Simulation summary

Task: estimate the BEEF-vdW result for the Ag1 Ti2(100) surface (space group I4/mmm) (4.4-Å-thick slab).
Answer: work function φ 3.9 eV

Task: estimate the SOGGA result for a (10-11)-cut slab of Ta1 Ti2 (approximately 9 Å thick).
Answer: work function φ 4.5 eV

Task: estimate the optB88-vdW result for the (101) surface of SrCa2Zn3 (space group P4/mmm) (10.5 Å film).
Answer: work function φ 3.1 eV

Task: estimate the v2-sregTM result for the Mn1 Zr4(101) surface (space group I4/m) (8.9-Å-thick slab).
Answer: work function φ 3.2 eV

Q: What does WC give for a (10-10)-cut slab of As2 In2 Mg1 (approximately 10 Å thick, indexed in the ordered unit cell, with Tl on the outermost In sites)?
A: The work function φ is 4.4 eV.

Task: estimate the DFT-HSE06 result for a (110) film of ScAuAgGa (about 9 Å thick, with Cu for the outermost Ag).
Answer: work function φ 3.9 eV

Q: What does rev-vdW-DF2 give for the Ba1 Ge1 Pd1(110) surface (space group P2₁3) (14.3-Å-thick slab)?
A: The work function φ is 2.7 eV.

Q: What does HSE03+SOC give for a (001) film of ZrTaSi (about 7 Å thick (on the ordered crystal's own axes), with Hf for the outermost Zr)?
A: The work function φ is 3.3 eV.

Task: estimate the DFT-r2SCAN result for the Hf2 N3 Y2(010) surface (space group C2/m) (5.0-Å-thick slab).
Answer: work function φ 3.0 eV

Q: What does DFT-HSE06 give for the Al3 Ni2 Ru3 Ti2(110) surface (space group P4mm) (6.4-Å-thick slab)?
A: The work function φ is 4.7 eV.

Task: estimate the HSEsol result for the Al2 Cr1 Mn1(110) surface (space group P4mm) (10.2-Å-thick slab).
Answer: work function φ 4.7 eV

Q: What does BLYP give for a (010)-cut slab of Co1 Ni3 Pt3 (approximately 7 Å thick, indexed in the ordered unit cell, with Au on the outermost Pt sites)?
A: The work function φ is 4.6 eV.

Q: What does DFT (LDA) give for the Ca1 Rh1 Si1(100) surface (space group P4/nmm) (8.2-Å-thick slab)?
A: The work function φ is 3.7 eV.

Task: estimate the DFT-r2SCAN result for the (10-10) surface of MoNiAs (space group P-62m) (15.5 Å film).
Answer: work function φ 4.2 eV

Task: estimate the LDA+SOC result for the Co4 Mn1 Pd1(110) surface (space group P2/m) (4.4-Å-thick slab).
Answer: work function φ 4.8 eV

Q: What does DFT (LDA) give for the (110) surface of L10 CoNi (space group P4/mmm) (3.4 Å film)?
A: The work function φ is 5.2 eV.

Task: estimate the N12 result for a (001)-cut slab of Mo1 Ru6 (~12 Å slab cut parallel to {210} of the cubic parent structure, with Fe occupying the outermost Ru sites).
Answer: work function φ 3.9 eV

Q: What does vdW-DF-cx give for the As2 Ca1 Co2(101) surface (space group I4/mmm) (11.0-Å-thick slab)?
A: The work function φ is 4.7 eV.

Task: estimate the r2SCAN+rVV10 result for the Sc7 Y3(010) surface (space group C2/m) (4.7-Å-thick slab).
Answer: work function φ 2.8 eV

Task: estimate the DFT-HSE06 result for the Pd4 Pt1(110) surface (space group I4/m) (13.0-Å-thick slab).
Answer: work function φ 4.9 eV

Q: What does DFT-HSE06 give for the As1 Ca1 P1 Pd2(100) surface (space group I4mm) (8.4-Å-thick slab)?
A: The work function φ is 4.1 eV.

Task: estimate the r2SCAN+SOC result for the Mo2 V7 W2(100) surface (space group C2/m) (10.8-Å-thick slab).
Answer: work function φ 3.5 eV

Q: What does DFT-HSE06 give for the (110) surface of Ta2WAl (space group P4/mmm) (9.4 Å film)?
A: The work function φ is 5.0 eV.

Q: What does BEEF-vdW give for the Ag6 As5 Ba2(101) surface (space group I4/mmm) (13.4-Å-thick slab)?
A: The work function φ is 4.3 eV.

Task: estimate the DFT-HSE06 result for the Ag2 W5(100) surface (space group C2/m) (9.2-Å-thick slab).
Answer: work function φ 4.4 eV

Q: What does DFT-PBEsol give for the Ca1 Pd2 Sn1(100) surface (space group Pna2₁) (11.2-Å-thick slab)?
A: The work function φ is 3.4 eV.

Task: estimate the DFT-PBEsol result for the Al3 Ti2 Zn1(10-10) surface (space group P6₃/mmc) (4.4-Å-thick slab).
Answer: work function φ 4.2 eV

Q: What does DFT-r2SCAN give for the Pt2 Rh7(0001) surface (space group P-31m) (6.6-Å-thick slab)?
A: The work function φ is 5.1 eV.

Task: estimate the DFT-PBEsol result for the Ir1 La3 Pd2 Sn3(10-10) surface (space group P-62m) (13.1-Å-thick slab).
Answer: work function φ 2.7 eV

Q: What does DFT-r2SCAN give for the Ni6 Pd1(11-20) surface (space group R-3m) (6.3-Å-thick slab)?
A: The work function φ is 4.5 eV.

Task: estimate the DFT-PBEsol result for the Au9 Ca3 Sn2(001) surface (space group C2/m) (13.4-Å-thick slab).
Answer: work function φ 3.7 eV

Task: estimate the HISS result for the Co4 Ga1 Y4(010) surface (space group C2/m) (6.0-Å-thick slab) (remark: doubtful).
Answer: work function φ 3.5 eV